First-principles data

[LAK on r2SCAN geometries] amorphous InGaZnO4 of low density (5.24 g/cm³), O atom (bonded to 2 In and 1 Zn; to 2 In and 2 Zn without the defect; 3.76 Å from the defect) at interstitial H (charge -1; as a hydroxyl; nearest metals Zn at 2.4 Å, Zn at 2.4 Å, Ga at 2.7 Å, In at 3.0 Å and Zn at 3.4 Å) (remark: such values missed their lab check; a learned potential made the glass; metals trap two of the electrons, and in HSE06 such forms are almost never as stable as charge +1; includes a lasting rearrangement of the glass): C_Q(¹⁷O) = 4.80 MHz